Computed values

r2SCAN+rVV10 predicts that HfI4 adsorbed on diamond(100)-(2×1), with one H on each dimer atom (coverage 0.99 per nm², intact) has a Q_Bader(adsorbate), net of 0.02 e and a VL shift upon adsorption of 0.00 eV.
r2SCAN+rVV10 gives the reaction O-H* + Ru(dmpd)2 → O-Ru(dmpd)* + Hdmpd (Ru(dmpd)2 = bis(2,4-dimethylpentadienyl)ruthenium) at a full inhibitor layer of (dimethylamino)trimethylsilane (bound by SiMe3(NMe2) + H* → SiC3H9* + C2H7N; 0.7 per nm²) on methylated amorphous SiO2 (a model of SiOCH), with 2.8 Si-CH3 and 1.4 OH per nm² (1.45 nm² cell) (remark: one patch of a glass that a learned potential made; the slab may have a lower form) a r‡(H–C) for the reacting atoms of 1.36 angstrom, a r‡(Ru–O) for the reacting atoms of 2.40 angstrom, a r‡(O–H) for the reacting atoms of 1.25 angstrom, a smallest of 5 reacting Ru–C interatomic distances at the saddle point of 2.22 angstrom and a transition-state Ru···C separation, maximum of 5 reacting pairs of 3.44 angstrom.
PBEsol (partly with r2SCAN force constants) + T-matrix and Boltzmann transport gives P_B in cubic boron arsenide in F-43m, #216 (neutral defects at 1e20 cm⁻³) (remark: the same calculation in r2SCAN missed its lab check; rough, as its electronic state depends on the k-points; the force constants are rough) a mean phonon-defect scattering rate τ⁻¹ at 1.5 THz from the mass perturbation VM alone of 0.019 ns⁻¹, a mean phonon-defect scattering rate τ⁻¹ at 2 THz from the mass perturbation VM alone of 0.064 ns⁻¹, a mean phonon-defect scattering rate τ⁻¹ at 3 THz from the mass perturbation VM alone of 0.44 ns⁻¹, a mean phonon-defect scattering rate τ⁻¹ at 4 THz from the mass perturbation VM alone of 2.7 ns⁻¹, a mean phonon-defect scattering rate τ⁻¹ at 6 THz from the mass perturbation VM alone of 3.4 ns⁻¹ and a mean phonon-defect scattering rate τ⁻¹ at 8 THz from the mass perturbation VM alone of 0.86 ns⁻¹.
r2SCAN predicts that interstitial H (charge -1) in amorphous In-Ga-Zn oxide (In:Ga:Zn = 5:1:6) (remark: not checked against measurements; a learned potential made the glass; without the cell's charged background, about 0.2 eV higher per unit of positive charge; with the core hole its sign may differ; some sites include a lasting rearrangement of the glass; most sites probably have a lower form) has an initial-state O 1s core-level shift (CLS) in binding energy versus the same atoms in the pristine host, averaged first over O within a 4 Å radius of the defect and then over 16 defect sites of -0.10 eV, a ΔBE(O 1s) (initial state, with defect minus without for the same atoms, mean over O at r ≤ 4 Å from the defect, min over 16 sites) of -0.37 eV and a ΔBE(O 1s) (initial state, with defect minus without for the same atoms, mean over O at r ≤ 4 Å from the defect, max over 16 sites) of 0.15 eV.
PBE0-D3(BJ) gives gaseous AlCl2(OtBu) a min. d(Al-Cl) (central atom–ligand) of 2.073 angstrom, a maximum Al-Cl distance between the central atom and its ligands of 2.083 angstrom, an Al-O internuclear separation (center-ligand) of 1.661 angstrom, an IAO partial charge of the central Al atom of 1.17 e and a net Bader charge on the Al center of 2.45 e.
LDA predicts that Si-substituted perovskite CaTiO3 (1 Si on Ti sites per 8 formula units) (space group P-1, zero stress, pseudocubic axes with a ≤ b ≤ c) (remark: not checked against measurements) has a cell length a of 3.734 angstrom, a b of 3.743 angstrom, a unit cell parameter c of 3.747 angstrom, a formula unit volume Vfu of 52.37 Å^3, a mean bridging-anion bond angle between neighbouring octahedra of 154.7 deg and a maximum absolute deviation of the lattice angles α, β, γ from 90° of 0.9 deg.
LC-ωPBE-D3(BJ)/SMD//B3LYP-D4 gives NH4⁺-assisted cleavage by F⁻ of the Si–O bond in a Si(OH)3-OSiH3 cluster representing SiO2 in water (extra explicit H2O: 3, etchant: 1 mol/L, preassociated, mechanism: associative) (remark: this method missed its lab check) a ΔGRC relative to isolated reactants (T = 25 °C) of 10.8 kJ/mol, a ΔG of TS1 for Si-F bond formation at 25 °C with respect to the separate reactants of 43.5 kJ/mol, a relative Gibbs energy of the intermediate adduct (25 °C, separated reactants taken as zero) of 22.5 kJ/mol, a Gibbs energy of the Si–O cleavage transition state (TS2) at 25 °C measured from the reactants at infinite separation of 68.1 kJ/mol and a Gibbs free energy of the product complex relative to the separated reactants at 25 °C of 35.0 kJ/mol.
r2SCAN+rVV10 predicts that HfO2:Y (Pca2₁, 12.5% cation-site substitution, 3.12% of O sites vacant for charge balance) (stress-free boundary conditions, one quasirandom Hf28Y4O62 simulation cell, whole-cell polarization switching that swaps polar and spacer layers) (remark: not checked against measurements) has a polarization reversal barrier of 49.3 meV per formula unit, a ΔE between final and initial polarization states, E_final − E_initial, with dopants kept on their original sites of 41.1 meV per formula unit and a Ps = ΔP/2 along the c axis of 43.1 μC/cm².
PBEsol predicts that Mo_2 on bare β-Mo2N-type tetragonal W2N(001) (most favorable lying-down configuration) (remark: the surface is metastable, as it has a lower form) has a r_min(Mo-Mo) within the cluster of 2.28 angstrom, a distance to the nearest surface N atom of 2.09 angstrom, a total Bader charge of the cluster of 0.15 e, a sum of the Hirshfeld spin moments of the cluster atoms of 0.4 μ_B and an E_adh (vs. isolated cluster at its as-adsorbed geometry, positive if bound) of 7.40 eV.
B2GP-PLYP-D3(BJ)//ωB97X-D3(BJ) predicts that the reaction PI(g) + e⁻ → P⁺(g) + I⁻(g) + e⁻ (remark: not checked against measurements) has a reaction threshold energy from thermochemistry at 0 K of 9.55 eV.
DD-RSH-CAM predicts that Mg on B's site in BN in F-43m has a minimum Mg–N interatomic distance in charge state +1 of 1.83 angstrom, a Δr(Mg) from the lattice site, q = +1 of 0.04 angstrom, a minimum Mg–N interatomic distance in charge state 0 of 1.81 angstrom, a Δr(Mg) from the lattice site, q = 0 of 0.02 angstrom, a minimum Mg–N interatomic distance in charge state -1 of 1.81 angstrom and a Δr(Mg) from the lattice site, q = -1 of 0.00 angstrom.
r2SCAN+rVV10 predicts that a single Ru adatom on Au-substituted Cu(100) (Au in 1/4 of the top layer) (remark: the adatom is metastable, as it's lower once it enters or rearranges the surface; the added element's arrangement is assumed) has a ΔE for adatom–surface atom exchange of -0.584 eV.
ωB97M-V/C-PCM//B3LYP-D4 with no outer waters and a literature proton hydration energy gives the acid dissociation [Ni(OH)(H2O)5]²⁺ ⇌ [Ni(OH)2(H2O)4]⁺ + H⁺ in water (remark: the same calculation in ωB97M-V/SMD missed its lab check; a ligand is largely a radical, so the oxidation state is only formal) a dissociation constant (pKa, 25 °C) of -1.5.
LDA on r2SCAN+rVV10 geometries predicts that the 180° domain wall on the (11-20) plane in wurtzite Al0.875La0.125N (armchair inversion domain wall, one random 240-site supercell) (remark: not checked against measurements) has a γDW of 265 mJ/m² and a mean DW migration barrier, planar wall, per step of 248 mJ/m².
HSE06-D3(BJ)//r2SCAN+rVV10 predicts that the reaction SiH2Cl2(g) → SiH2Cl* + Cl* (dissociative adsorption) at the two atoms of the upper terrace's last dimer (bare Si and bare Si) on otherwise H-terminated Si(001)-(2×1) with rebonded SB steps (4.73 nm² slab cell) (remark: r2SCAN+rVV10 missed its lab check on barriers) has an activation energy from the adsorbed state of 0.08 eV, a relative energy of the transition state (zero = separated reactants) of -0.36 eV, a backward reaction barrier of 2.09 eV and a ΔE‡_overall, largest rise from any state to a subsequent one of 0.08 eV.
r2SCAN gives Ru on Zr's site in monoclinic ZrO2 in P21/c (in its lowest form at each charge) (remark: the supercell may bias an open shell's anisotropy; not checked against measurements) a slope of the defect formation energy versus biaxial strain in the (001) plane (tensile positive) for charge state 0 of 105 meV/% and a strain derivative of the defect formation energy under uniaxial tension along [100], charge state 0 of 11 meV/%.
r2SCAN gives an H on metal at an O vacancy holding two H (charge +2) in In2O3 in the amorphous state (remark: such values missed their lab check, which had only other elements; a learned potential made the glass) an unsigned quadrupolar coupling C_Q of the ²H nucleus, average of 4 sites of 0.045 MHz, a min abs(C_Q) for ²H over 4 sites of 0.033 MHz, a largest absolute ²H quadrupole coupling constant C_Q among 4 sites of 0.052 MHz and a standard deviation (1σ) of the magnitude of the ²H quadrupolar coupling constant C_Q over 4 sites of 0.009 MHz.
r2SCAN+rVV10 predicts that a wurtzite Al0.67Sc0.33N(0001) film sandwiched between two Nb(110) electrodes under short-circuit boundary conditions (abrupt-interface single-domain slab with 8 cation planes, minority cations forming ordered zigzag chains, film lattice imposed in plane on bcc Nb) (remark: the same calculation in HSE06 missed its lab check; the electrode is strained by up to 5.1%) has an EC − EF at the interface that the polarisation points away from of 0.76 eV, a conduction-band offset from the electrode Fermi level (P toward the interface) of 0.88 eV, an EF − EV at the interface that the polarisation points away from of 2.54 eV and a hole Schottky barrier height with polarization pointing toward the interface of 2.43 eV.
r2SCAN+rVV10 gives Pd5 cluster on Mo(110) (most stable configuration found, no reaction with the surface) (remark: this method missed its lab check; this method wrongly makes the bulk metal magnetic) a formation energy per atom with respect to bulk metal of -0.51 eV.
r2SCAN gives a Ga atom (bonded to 4 O; 2.76 Å from the defect) at an O vacancy (charge +2; the missing O was bonded to 2 In, 1 Ga and 1 Zn; nearest metals In at 2.4 Å, In at 2.5 Å, Zn at 2.6 Å, Ga at 2.8 Å and Zn at 2.9 Å) in amorphous indium gallium zinc oxide with an atomic ratio of In:Ga:Zn = 2:1:3 (remark: not checked against measurements; a learned potential made the glass; without the cell's charged background, about 0.2 eV higher per unit of positive charge; with the core hole its sign may differ) a Ga 1s XPS binding energy shift (initial-state approximation) referenced to the mean of all Ga sites in the defect-free film of -0.56 eV and an initial-state ΔBE(Ga 1s) vs. the same atom without the defect of 0.19 eV.
PBEsol on rescaled r2SCAN geometries gives an isolated [110] nanowire with a diameter of 0.96 nm, made of tetragonal niobium arsenide in I4_1md, #109 (longitudinal transport at 300 K, one 20-atom Nb10As10 unit per period) (remark: not checked against measurements; partly reconstructed from the ideal cut) a ballistic conductance of 3.50 G₀, a ballistic conductance per unit cross-sectional area of 0.381 ×10¹⁵ S/m², a ballistic conductance per area normalized to the bulk value of 6.20 and a relative conductivity σ/σ_bulk (constant-τ approximation, same τ for both) of 4.36.
rev-vdW-DF2 gives the reaction Ir(C2H4)2(Cp)* → Ir(C2H4)(Cp)* + C2H4* on Al/Ir-terminated IrAl(110) (remark: this method puts whole depositions too far uphill) a reaction energy at infinite separation of the adsorbed species of -2.30 eV.
r2SCAN gives the F-43m SiGe host with nitrogen incorporated at 3.12% of the germanium lattice positions (7.3×10²⁰ cm⁻³) (ordered alloy, periodic array of neutral dopants, at the undoped r2SCAN lattice, a competing form, site symmetry -43m) (remark: not checked against measurements) a total-energy difference from the preferred dopant configuration with site point group 3m of 0.32 eV, a mean radius R1 of the first coordination shell of N of 2.048 angstrom and a distance of N from the ideal lattice position of 0.00 angstrom.
HSE06+rVV10 on r2SCAN+rVV10 geometries predicts that one lithium atom on free-standing monolayer 1H-WS2 with one tungsten vacancy (remark: not checked against measurements; a trap on the path costs more to leave; leaving the opening costs more; this method shows no barrier at that structure) has an energy barrier for passing through the monolayer from the landing site of -0.03 eV.